Ag₃Al₅ (Cm, monoclinic) by r2SCAN → mean Bader basin volume (Ag) 19.4 Å³, mean Bader basin volume (Al) 14.5 Å³
AuGa₃La₄ (Pmm2, orthorhombic) by r2SCAN → mean Bader basin volume (La) 26.2 Å³, mean Bader basin volume (Au) 32.8 Å³, mean Bader basin volume (Ga) 28.6 Å³
C₃Mn₇ (Pnma, orthorhombic) by r2SCAN → mean Bader basin volume (Mn) 10.2 Å³, mean Bader basin volume (C) 10.3 Å³
F₂K₃O₅Pu₂ (P1̄, triclinic) by r2SCAN+U → mean Bader basin volume (K) 19.5 Å³, mean Bader basin volume (Pu) 15.5 Å³, mean Bader basin volume (O) 15.6 Å³, mean Bader basin volume (F) 18.2 Å³
LaNiO₃ (Pnma, orthorhombic) by r2SCAN+U → mean Bader basin volume (La) 17.0 Å³, mean Bader basin volume (Ni) 7.2 Å³, mean Bader basin volume (O) 10.9 Å³
B₆ReY₂ (Pbam, orthorhombic) by r2SCAN → mean Bader basin volume (Y) 12.6 Å³, mean Bader basin volume (Re) 15.8 Å³, mean Bader basin volume (B) 9.4 Å³
In₅Ti₂Zr₅ (C2/m, monoclinic) by r2SCAN → mean Bader basin volume (Zr) 19.3 Å³, mean Bader basin volume (Ti) 16.0 Å³, mean Bader basin volume (In) 26.0 Å³
Bi₂CmO₄I (P4/mmm, tetragonal) by r2SCAN → mean Bader basin volume (Bi) 20.7 Å³, mean Bader basin volume (Cm) 16.6 Å³, mean Bader basin volume (O) 13.6 Å³, mean Bader basin volume (I) 40.9 Å³
CeGe₃Ir (I4mm, tetragonal) by r2SCAN → mean Bader basin volume (Ce) 20.9 Å³, mean Bader basin volume (Ir) 23.2 Å³, mean Bader basin volume (Ge) 18.1 Å³
Ge2SbSe3 (P21/m) by r2SCAN+rVV10 → mean Bader basin volume (Ge) 18.4 Å³, mean Bader basin volume (Sb) 26.4 Å³, mean Bader basin volume (Se) 30.7 Å³
Ga₄MgPt₃Y₂ (P4̄m2, tetragonal) by r2SCAN → mean Bader basin volume (Y) 16.0 Å³, mean Bader basin volume (Mg) 6.0 Å³, mean Bader basin volume (Pt) 27.0 Å³, mean Bader basin volume (Ga) 17.1 Å³
RaHCl (P4/nmm) by r2SCAN+rVV10 → mean Bader basin volume (Ra) 30.1 Å³, mean Bader basin volume (H) 12.4 Å³, mean Bader basin volume (Cl) 32.5 Å³
FeInNb₂ (P4/mmm, tetragonal) by r2SCAN → mean Bader basin volume (Nb) 16.3 Å³, mean Bader basin volume (Fe) 14.1 Å³, mean Bader basin volume (In) 21.6 Å³
NbRuSn (P6̄2m, hexagonal) by r2SCAN → mean Bader basin volume (Nb) 14.8 Å³, mean Bader basin volume (Ru) 18.7 Å³, mean Bader basin volume (Sn) 18.2 Å³
CPdZr₃ (Cmcm, orthorhombic) by r2SCAN → mean Bader basin volume (Zr) 15.5 Å³, mean Bader basin volume (Pd) 27.0 Å³, mean Bader basin volume (C) 15.1 Å³
Na₂O₆PuY (R3, rhombohedral) by r2SCAN+U → mean Bader basin volume (Na) 8.7 Å³, mean Bader basin volume (Y) 12.5 Å³, mean Bader basin volume (Pu) 13.0 Å³, mean Bader basin volume (O) 15.8 Å³
Ba₃Sb (Pnma, orthorhombic) by r2SCAN+rVV10 → mean Bader basin volume (Ba) 45.5 Å³, mean Bader basin volume (Sb) 57.6 Å³
B2 OsTi (Pm3̄m, cubic) by r2SCAN → mean Bader basin volume (Ti) 8.6 Å³, mean Bader basin volume (Os) 20.7 Å³
Cs2CuAs (Cmcm) by r2SCAN+rVV10 → mean Bader basin volume (Cs) 36.9 Å³, mean Bader basin volume (Cu) 23.1 Å³, mean Bader basin volume (As) 37.6 Å³
MgNi₁₁ (C2/m, monoclinic) by r2SCAN → mean Bader basin volume (Mg) 4.6 Å³, mean Bader basin volume (Ni) 11.4 Å³
AgCaCl₅Rb₂ (Cmc2₁, orthorhombic) by r2SCAN+rVV10 → mean Bader basin volume (Rb) 26.6 Å³, mean Bader basin volume (Ag) 22.9 Å³, mean Bader basin volume (Ca) 13.4 Å³, mean Bader basin volume (Cl) 32.5 Å³
CuGaLa (P6̄m2, hexagonal) by r2SCAN → mean Bader basin volume (La) 22.9 Å³, mean Bader basin volume (Cu) 20.1 Å³, mean Bader basin volume (Ga) 23.3 Å³
In₅MgNi (P4/mmm, tetragonal) by r2SCAN → mean Bader basin volume (Mg) 7.8 Å³, mean Bader basin volume (Ni) 16.0 Å³, mean Bader basin volume (In) 26.1 Å³
Ag₂Y₃Zn₄ (C2/m, monoclinic) by r2SCAN → mean Bader basin volume (Y) 16.5 Å³, mean Bader basin volume (Ag) 26.0 Å³, mean Bader basin volume (Zn) 21.2 Å³
C₁₄H₁₁Cl₃N₄O₂ (P1̄, triclinic) by r2SCAN+rVV10 → mean Bader basin volume (C) 8.5 Å³, mean Bader basin volume (H) 6.0 Å³, mean Bader basin volume (O) 17.4 Å³, mean Bader basin volume (N) 12.5 Å³, mean Bader basin volume (Cl) 29.1 Å³
Cl₄ErNa (P2/c, monoclinic) by r2SCAN+rVV10 → mean Bader basin volume (Na) 9.1 Å³, mean Bader basin volume (Er) 14.4 Å³, mean Bader basin volume (Cl) 33.2 Å³
AuBr₅Rb₆ (C2/m, monoclinic) by r2SCAN+rVV10 → mean Bader basin volume (Rb) 29.6 Å³, mean Bader basin volume (Au) 52.7 Å³, mean Bader basin volume (Br) 48.9 Å³
K3Ca2NpSe6 (C2/m) by r2SCAN+rVV10 → mean Bader basin volume (K) 21.5 Å³, mean Bader basin volume (Ca) 14.0 Å³, mean Bader basin volume (Np) 19.6 Å³, mean Bader basin volume (Se) 39.4 Å³
CuRh₉Ti₂ (P4/mmm, tetragonal) by r2SCAN → mean Bader basin volume (Ti) 8.8 Å³, mean Bader basin volume (Rh) 15.2 Å³, mean Bader basin volume (Cu) 10.5 Å³
Ga₄PdRh₃ (Pmmm, orthorhombic) by r2SCAN → mean Bader basin volume (Rh) 16.5 Å³, mean Bader basin volume (Pd) 16.2 Å³, mean Bader basin volume (Ga) 11.2 Å³
Cd₃HgSe₄ (P4̄3m, cubic) by r2SCAN+rVV10 → mean Bader basin volume (Hg) 27.2 Å³, mean Bader basin volume (Cd) 22.2 Å³, mean Bader basin volume (Se) 33.6 Å³
Au₃Ca₇ (Pbca, orthorhombic) by r2SCAN → mean Bader basin volume (Ca) 20.1 Å³, mean Bader basin volume (Au) 57.3 Å³